Compound; Space group; System; Method; Result
ordered NiGe₀.₂₅Si₀.₇₅; Pm, no. 6; +1.5% shear strain between [100] and [001]; PBE; "average nearest-neighbor distance 2.305 Å; smallest first-neighbour distance of silicon 2.278 Å; maximum distance from Si to its first-shell neighbors 2.751 Å"
ordered Ge₀.₂₅Si₀.₇₅O₂; Immm, no. 71; +3% biaxial strain in the (010) plane, other dimensions held; PBEsol; "average nearest-neighbor distance 1.812 Å; smallest first-neighbour distance of silicon 1.784 Å; maximum distance from Si to its first-shell neighbors 1.940 Å"
Pb₂TaScGe₂; C2, no. 5; +4.5% biaxial strain in the (100) plane, other dimensions held; PBE; "average nearest-neighbor distance 2.929 Å; smallest first-neighbour distance of germanium 2.885 Å; maximum distance from Ge to its first-shell neighbors 3.097 Å"
GaInSSe; -; atomically thin sheet, -0.75% biaxial strain in its plane; PBEsol; "average nearest-neighbor distance 2.486 Å; z_max − z_min of the atomic positions 5.046 Å; smallest first-neighbour distance of gallium 2.386 Å; maximum distance from Ga to its first-shell neighbors 2.606 Å"
AlInSc₂N₄; P2/m, no. 10; +3.6% shear strain between [100] and [010]; PBEsol; "average nearest-neighbor distance 2.164 Å; smallest first-neighbour distance of aluminum 2.131 Å; maximum distance from Al to its first-shell neighbors 2.215 Å"
ordered InP₀.₅Sb₀.₅; R3m, no. 160; +1.5% shear strain between [1-100] and [11-20]; PBEsol; "average nearest-neighbor distance 2.636 Å; smallest first-neighbour distance of phosphorus 2.537 Å; maximum distance from P to its first-shell neighbors 2.641 Å"
TiSnBa₂O₆; Pmm2, no. 25; on the lattice of Pb2SnTiO6; PBE; "average nearest-neighbor distance 2.085 Å; Ba-site bond length averaged over the 8 nearest neighbours 2.781 Å"
ordered ZrS₁.₅Se₀.₅; P3m1, no. 156; on the lattice of Sn2S3Se; PBE+D3(BJ); "average nearest-neighbor distance 2.587 Å; Zr-site bond length averaged over the 6 nearest neighbours 2.599 Å"